When a (010) slab of HfZn2O4 (Pbam) (14.4-Å-thick slab) is calculated with GGA-PBEsol, the ionization potential is 6.05 eV.
When the (11-20) surface of ZnSe (R3m) (10.0 Å film) is calculated with HISS, the ionization potential is 6.69 eV. Measurements on ZnSe (F-43m) find an ionisation energy of 6.82 eV (vacuum-cleaved surface).
We ran HSE06 on the (010) surface of CsZnInP2 (C2/m) (8.3 Å film) and found that its ionization potential is 4.04 eV.
When a (100) slab of ordered Mg0.2Hg0.8Se (I-4m2) (6.5-Å-thick slab) is calculated with GGA-PBEsol, the ionization potential is 5.24 eV.
We ran HSE06 on Pb substituting for In in a sheet of InSbSe3 (14.3% Pb) (remark: doubtful) and found that its ionization potential is 5.87 eV.
When the (100) surface of RbAgInCl6 (C2) (13.8 Å film) is calculated with r²SCAN, the ionization potential is 6.53 eV.
When a (11-20) slab of ordered Mg0.5Cd0.5S (R3m) (10.2-Å-thick slab) is calculated with HSE06, the ionization potential is 6.68 eV.
When a (100) slab of InAgBaP2 (C2/m) (12.9-Å-thick slab) is calculated with GGA-PBEsol, the ionization potential is 3.61 eV.
We ran r²SCAN on the (010) surface of Cd2HgS3 (Cmc21) (7.2 Å film) and found that its ionization potential is 6.07 eV.
When a (100) slab of Al2GaIn3N6 (C2) (9.9-Å-thick slab) is calculated with HSE06, the ionization potential is 5.83 eV.
We ran HISS+SOC on a (010) slab of AlIn4P2Sb3 (Imm2) (6.6-Å-thick slab) and found that its ionization potential is 4.99 eV.
When a (110) slab of ordered MgS0.5Se0.5 (I-42d) (8.2-Å-thick slab) is calculated with HISS, the ionization potential is 7.22 eV.
When the (10-11) surface of SrO (P63/mmc) (6.0 Å film) is calculated with r2SCAN+SOC, the ionization potential is 4.61 eV.
We ran GGA-PBEsol on a (110) slab of CuKH2 (C2/m) (16.6-Å-thick slab) and found that its ionization potential is 3.13 eV.
When a (010) slab of Zn3Hg2Se3Te2 (Cm) (4.2-Å-thick slab) is calculated with r²SCAN, the ionization potential is 5.67 eV.
When a (110) slab of ZnCuAs (F-43m) (4.1-Å-thick slab) is calculated with r2SCAN+rVV10, the ionization potential is 3.86 eV.